DFT results

Calculations on a F atom occupying an O lattice site (F_O) in RTP (RbTiO(PO4)) (site 4a at 0.22 0.55 0.68, in the growth that favours it most) with r2SCAN with HSE06 band edges yield a formation energy in the +1 charge state with the Fermi level at the valence band maximum of -3.85 eV, a formation energy in the 0 charge state with the Fermi level at the valence band maximum of 0.11 eV and a formation energy in the -1 charge state with the Fermi level at the valence band maximum of 5.60 eV.
With r2SCAN with HSE06 band edges, we obtain for a Li atom occupying a Cd lattice site (Li_Cd) in ordered Cd0.25Zn0.75S in #215 (in the growth that favours it most) (remark: further charges may be stable) a formation energy in the +1 charge state with the Fermi level at the valence band maximum of 0.83 eV and a formation energy in the -1 charge state with the Fermi level at the valence band maximum of 1.41 eV.
Calculations on a Sc–Si defect pair (Sc_Hf–Si_Hf) in monoclinic HfO2 in #14 with HSE06 hybrid DFT (remark: shallow levels aren't counted) yield a max. stable charge state of 2 e.
With r2SCAN meta-GGA, we obtain for Ba1 Cu1 O6 Se2(201) in #15 (top layer half a plane of Ba, then SeO) an average surface energy of 0.31 J/m2, an occupied surface-state energy relative to the VBM of 0.28 eV and a mean tensile surface stress averaged over in-plane directions of -0.1 N/m.
Calculations on N3 Sc1 Zr2(10-11) in #164 (top layer half a plane of N, then Zr, N and Sc) with r2SCAN meta-GGA yield a mean tensile surface stress (τ11 + τ22)/2 of 1.7 N/m.
Calculations on Mg on Y's site in Y2Mo3O12 in Pba2 (site 4c at 0.19 0.5 0.47) with HSE06 hybrid DFT yield a charge-state transition level (+/-) referenced to the VBM of 1.32 eV and a charge-state transition level (+/-) under the CBM of 3.71 eV.
Calculations on In on Cd's site in MgCd2ZnO4 in Imma (site 4a at 0 0 0) with r2SCAN with HSE06 band edges (remark: further charges may be stable; Its formation energy is below zero at every Fermi level, so either the crystal takes up this defect in bulk, or a competing phase that would limit it isn't listed) yield a charge-state transition level (+/0) referenced to the VBM of 1.92 eV and a charge-state transition level (+/0) under the CBM of 0.01 eV.
Calculations on alpha-NiMoO4(001) (top layer O (out of 3 O), then Mo, from the bulk band edges) with r2SCAN+U yield a conduction band minimum below the vacuum level of 5.04 eV.
Calculations on a random alloy of Cu0.375Ag0.625GaS2 in I-42d with r2SCAN meta-GGA yield an average copper–sulfur nearest-neighbour (NN) separation of 2.33 Å and an average silver–sulfur nearest-neighbour (NN) separation of 2.53 Å.
With r2SCAN with HSE06 band edges, we obtain for interstitial Mo in Pb2ZrTiO6 in R3m (remark: further charges may be stable) a N_unpaired (q = +6) of 0.00, a N_unpaired (q = +5) of 1, a N_unpaired (q = +4) of 2, a N_unpaired (q = +2) of 4, a N_unpaired (q = +1) of 3 and a N_unpaired (q = 0) of 2.
With r2SCAN+rVV10 with HSE06 band edges, we obtain for an In vacancy (V_In) in ordered InAs0.25P0.75 in #215 a ZPL of the conduction-band-to-defect transition (initial charge state +3) of 0.83 eV, a relaxation energy for electron capture in charge state +3 of 0.32 eV, an avg. phonon energy (e⁻ capture at q = +3) of 12 meV, a Huang–Rhys factor S (lower bound, electron capture, q = +3) of 25.9, a classical electron capture barrier ΔEb (initial charge +3) of 0.21 eV and a luminescence band maximum for radiative capture of an electron by the defect with charge +3 of 0.51 eV.
With r2SCAN+rVV10 with HSE06 band edges, we obtain for F on Se's site in GaSe in P-6m2 (site 2g at 0 0 0.35) a charge-state transition level (+/0) referenced to the VBM of 0.71 eV, a charge-state transition level (+/0) under the CBM of 1.13 eV, a charge-state transition level (0/-) referenced to the VBM of 0.81 eV and a charge-state transition level (0/-) under the CBM of 1.03 eV.
Calculations on a F atom occupying a S lattice site (F_S) in In1 S6 Sc3 in #146 (site 9b at 0.0 0.69 0.6, in the growth that favours it most) with r2SCAN with HSE06 band edges (remark: further charges may be stable) yield a formation energy in the +1 charge state with the Fermi level at the valence band maximum of -0.79 eV.
With r2SCAN with HSE06 band edges, we obtain for Zr vacancy in Cu4Zr7S16 in R3m (site 3a at 0 0 0.81) (remark: further charges may be stable) a charge-state transition level (2+/0) referenced to the VBM of 0.23 eV, a charge-state transition level (2+/0) under the CBM of 0.86 eV, a charge-state transition level (0/2-) referenced to the VBM of 0.60 eV, a charge-state transition level (0/2-) under the CBM of 0.49 eV, a charge-state transition level (2-/4-) referenced to the VBM of 0.88 eV and a charge-state transition level (2-/4-) under the CBM of 0.21 eV.
With r2SCAN meta-GGA, we obtain for thortveitite-type In2Ge2O7 in C2/m a formation energy from the elements of -1.84 eV atom⁻¹.
With HSE06 hybrid DFT, we obtain for hexagonal PuH3(0001) in #194 (top layer H, then PuH, from the bulk band edges) an IP of 5.19 eV.
With HSE06 hybrid DFT, we obtain for interstitial Pt diffusion in Ga1 P1 (q = 0) an activation energy for 3D migration of 0.76 eV.
Calculations on Co1 Sb3 Zr5(10-10) in #193 (top layer Sb, then Zr) with r2SCAN meta-GGA yield a work function of 4.17 eV.
Calculations on a random alloy of Y0.25La0.75B4 in P4/mbm with r2SCAN meta-GGA yield a mixing enthalpy ΔH_mix of 6.4 meV per atom, a regular-solution interaction parameter of 0.171 eV per shared site, a density of 5.14 g/cm³ and a V/V_Vegard − 1 of 0.1 %.
Calculations on F1 O3 P1 Sn1(10-2) in #14 (top layer F (out of OF), then O (out of OF) and O) with r2SCAN+rVV10 yield a mean tensile surface stress (τ11 + τ22)/2 of 0.4 N/m.
With r2SCAN meta-GGA, we obtain for Ca1 La2 O6 Ti1(010) in #14 (top layer O, then O and LaO, from the bulk band edges) an IP of 6.03 eV.
With HSE06 hybrid DFT, we obtain for the Cu interstitial (Cu_i) in quartz (SiO2) in #154 a metastable charge-state transition level (+/0) referenced to the VBM of 6.47 eV and a metastable charge-state transition level (+/0) under the CBM of 1.32 eV.
Calculations on N on Zn's site in Zn2TaN3 in Cmc21 with r2SCAN with HSE06 band edges yield a N_unpaired (q = +3) of 0.00, a N_unpaired (q = +1) of 0.00, a N_unpaired (q = -1) of 0.00, a N_unpaired (q = -2) of 1 and a N_unpaired (q = -3) of 0.00.
With r2SCAN meta-GGA, we obtain for one germanium and one manganese atom with their lattice sites swapped in C1 Ge1 Mn3 in #140 (charge: 0) a formation energy of a close antisite pair of 3.34 eV.
With r2SCAN meta-GGA, we obtain for tetragonal LaFeAsO(113) (top layer 0.5 As (out of Fe2As2), then La, from the bulk band edges) a conduction band minimum below the vacuum level of 2.76 eV.
With r2SCAN with HSE06 band edges, we obtain for an O vacancy (V_O) in Nb2 O13 Se4 in #7 (site 2a at 0.59 0.1 0.33, in the growth that favours it most) (remark: further charges may be stable) a formation energy in the +2 charge state with the Fermi level at the valence band maximum of -2.93 eV, a formation energy in the +1 charge state with the Fermi level at the valence band maximum of -0.98 eV and a formation energy in the 0 charge state with the Fermi level at the valence band maximum of 0.93 eV.
With r2SCAN meta-GGA, we obtain for cubic Rb2TiF6(331) (top layer 2 F, then RbF) a surface energy per unit area of 0.15 J/m2.
Calculations on an Al atom occupying a Zn lattice site (Al_Zn) in β-Zn2P2O7 in #12 with r2SCAN with HSE06 band edges (remark: further charges may be stable) yield a zero-phonon line (ZPL) for hole capture at q = 0 of 5.39 eV, a relaxation energy E_rel (hole capture, initial charge 0) of 1.67 eV, an average phonon energy ⟨ħω⟩ for hole trapping at a defect of charge 0 of 64 meV, a lower-bound Huang-Rhys factor for capture of a hole by the defect with charge 0 of 26.3, a classical NMP hole-capture barrier (initial charge state 0) of 2.06 eV and a peak photon energy emitted if hole capture by the 0 charge state is radiative of 3.71 eV.
Calculations on F on the S site (F_S) in F1 Rh1 S1 in #156 with HSE06 hybrid DFT (remark: further charges may be stable) yield a charge-state transition level (+/-) referenced to the VBM of 1.11 eV and a charge-state transition level (+/-) under the CBM of 0.93 eV.
With HSE06 hybrid DFT, we obtain for a Sn–W defect pair (Sn_Ga–W_In) in Ga1 In1 O4 Zn1 in #10 (an ordered alloy) (remark: Sn_Ga–W_In(+3) can rearrange into a lower defect; Sn_Ga–W_In(+2) can rearrange into a lower defect) a charge-state transition level (3+/2+) referenced to the VBM of 2.32 eV and a charge-state transition level (3+/2+) under the CBM of 0.66 eV.
With HSE06 hybrid DFT, we obtain for the (100) surface of Ba2ZnGe2O7 in P-421m (ending in O over Ba, from the bulk band edges) an IP of 7.60 eV.
With r2SCAN+rVV10 with HSE06 band edges, we obtain for a Nd atom occupying a Ca lattice site (Nd_Ca) in Ca5 Mg1 Te6 in #12 (site 4g at 0 0.33 0, in the growth that favours it most) a formation energy in the +1 charge state with the Fermi level at the valence band maximum of -1.54 eV, a formation energy in the 0 charge state with the Fermi level at the valence band maximum of 0.62 eV and a formation energy in the -1 charge state with the Fermi level at the valence band maximum of 3.08 eV.